Computed values

* GaIn4BAs6 (space group Cm): PET-OMat-S+D3(BJ) (machine-learned potential) B_0 61 GPa